Computed values

Within vdW-DF-cx, ordered BaLaCuS2Te0.5Se0.5 (space group Amm2) (remark: doubtful: it includes the strain energy of another functional's geometry) is found to have an energy of mixing from BaLaCuS2Se and BaLaCuS2Te in the Cmcm structure of 5.332 meV/atom.